crystal & symmetry & case & theory & remark & result & observed \\
\hline
the reaction CHCCHCCCHCHO* + O* → CHCCHCCCHCO* + OH* on Ru(10-11) & - & - & RPBE//rev-vdW-DF2 & not checked against measurements & energy of reaction with all species adsorbed separately 0.05 eV & - \\
InGaZnO$_{4}$ in a low-density amorphous state at 5.53 g/cm³ & - & O atom (bonded to 2 In and 1 Zn; 3.08 Å from the defect) at an O vacancy holding one H (charge +1; as H on metal; the missing O was bonded to 3 In and 1 Ga; nearest metals Ga at 1.9 Å, In at 2.2 Å, In at 2.4 Å, In at 2.6 Å and Zn at 3.3 Å) & r2SCAN meta-GGA & not checked against measurements; a learned potential made the glass; includes a lasting rearrangement of the glass; without the cell's charged background, about 0.2 eV higher per unit of positive charge; with the core hole its sign may differ & O 1s binding energy shift in the initial-state approximation, relative to the O mean in the pristine film -0.27 eV; O 1s binding energy shift in the initial-state approximation, relative to the same atom without the defect 0.00 eV & - \\
a-SiO$_{2}$ with a surface Si-CH$_{3}$ concentration of 4.1 × 10¹⁴ cm⁻² & - & etch step (*O)3Si(CH3) + HF(g) + H2O(g) → (*O)2SiF(CH3) + *OH + H2O(g) (HF breaking the Si-O back bond, with H2O as the proton's relay), surface Si with pre-reaction bonds to O of 1.62, 1.64 and 1.67 Å and to C of 1.85 Å, of which the 1.62 Å one breaks, lateral cell area 1.45 nm² & HSE06-D3(BJ)//r2SCAN+rVV10 & r2SCAN+rVV10 missed its lab check on barriers; a better way to the gas may need less; may include the release of crowding strain; one patch of a glass that a learned potential made; one site of one small amorphous model & maximum energy increase from any state to any later state along the reaction path, counting desorption 1.04 eV & - \\
β-Si3N4 & P63/m & Al on Si's site, charge 0, spin 1/2, about Cs symmetry, nucleus: Si with 4 N at 1.73 to 1.74 Å, 3.36 Å from the atom with the most spin, mean of 4 alike & HSE06 hybrid DFT & the isotropic part lacks core polarization & ²⁹Si isotropic hyperfine coupling constant 4.87 MHz; ²⁹Si anisotropic hyperfine parameter b (with A∥ = a + 2b) -0.48 MHz & - \\
the reaction Ta(CH3OH)N* → TaN* + CH3OH* on N-terminated ε-TaN(10-11) & - & - & r2SCAN+rVV10//rev-vdW-DF2 & this method puts whole depositions too far uphill & energy of reaction with all species adsorbed separately -0.08 eV & - \\
wurtzite GaN alloyed with Sc at 41.7% of the cation sites & - & film orientation (0001), +3% biaxial strain, Ga$_{28}$Sc$_{20}$N$_{48}$ simulation cell, one quasi-random structure & r2SCAN meta-GGA & not checked against measurements & longitudinal wave velocity along the c axis at constant electric displacement 6.57 km s⁻¹ & - \\
InAs & P63mc & inversion domain boundary of the type IDB* on (10-10) & PBEsol on r2SCAN geometries & not checked against measurements & fault energy per unit area 143 mJ/m² & - \\
TiO$_{2}$ (rutile phase, 8-f.u. supercell, 1 Ti replaced with Ce) & - & stress-free, space group P1, the ideal rutile cell's axes a ≤ b & DFT-LDA & not checked against measurements; functionals disagree on how polar it is; the cell is polar, so this may be a frozen ferroelectric's response; undoped rutile TiO2 comes out much too soft; includes local shifts around the defects & P$_{ionic}$ from formal oxidation states 3.4 μC/cm² & - \\
hexagonal VSi$_{2}$ (vanadium disilicide) & P6$_{2}$22, #180 & (10$\bar{1}$0) surface, outer planes as cut: Si/Si2/V/Si2 at depths of 0.0/0.6/1.3/1.9 Å & r2SCAN+rVV10//rev-vdW-DF2 & not checked against measurements & E$_{vac}$ − E$_{F}$ 4.65 eV & VSi2 (P6222): work function = 3.2 eV (298 K) \\
tetragonal Lu1 Pd2 Si2 & I4/mmm, #139 & no grain boundaries, completely diffuse surface scattering, orientation average & PBEsol + a Boltzmann size-effect model & not checked against measurements; its bulk resistivity comes from a calculation that missed its lab check & square-wire resistivity at 295 K and 5 nm linewidth 42.9 μΩ·cm; square-wire resistivity at 295 K and 10 nm linewidth 30.6 μΩ·cm; square-wire resistivity at 295 K and 20 nm linewidth 24.3 μΩ·cm; square-wire resistivity at 295 K and 50 nm linewidth 20.7 μΩ·cm & - \\
hydroxylated β-Ga$_{2}$O$_{3}$(010) with 5.8 terminal and 5.8 bridging OH/nm² & - & reaction O-H* + GaMe3 → O-GaMe2* + CH4 (first ligand exchange), cell cross-section 1.37 nm² parallel to the surface & transition-state theory on r2SCAN+rVV10 & this method missed its lab check on barriers & log rate (base 10, s⁻¹ per free site) with the gas at 1 Torr as the initial state, at 200 °C 3.3; log rate (base 10, s⁻¹ per free site) with the gas at 1 Torr as the initial state, at 300 °C 2.6; log rate (base 10, s⁻¹ per free site) with the gas at 1 Torr as the initial state, at 400 °C 2.2; log10 k$_{ads}$→TS (k in s⁻¹) at 100 °C 4.1; log10 k$_{ads}$→TS (k in s⁻¹) at 200 °C 6.0; log10 k$_{ads}$→TS (k in s⁻¹) at 300 °C 7.2 & - \\
wurtzite AlN alloyed with Sc at 8.33% of the cation sites & - & (0001) film, equibiaxial strain -2%, one SQS realization (Al$_{44}$Sc$_{4}$N$_{48}$), single polarization domain & DFT-LDA & not checked against measurements & piezoelectric stress coefficient e$_{33}$ 1.43 C/m²; piezoelectric stress coefficient e$_{31}$ -0.79 C/m²; piezoelectric stress coefficient e$_{15}$ -0.49 C/m²; substrate-clamped piezoelectric coefficient (e$_{31}$,f) -1.28 C/m² & - \\